Calculated properties

Task: estimate the r2SCAN+rVV10 result for BaSb2O4 (C2/m, monoclinic).
Answer: theoretical energy band gap 3.27 eV